{"compound": "bilayer of GaSe-type GaInS2 (S-Ga-In-S from the bottom) on PtSe2 in AbC BaaB stacking", "system": "stacking order: bottom → top, anions: uppercase, in-plane lattices: strained to match", "method": "optB86b-vdW", "remark": "not checked against measurements; sensitive to the choice of valence shells", "energy relative to AbC AccA stacking [meV per unit cell]": -1.94, "perpendicular distance between facing atomic planes of neighbouring layers [Å]": 3.008}